Computed values

Y5ON4 in Immm, No. 71 | DFT-r2SCAN | formation energy: -2.25 eV per atom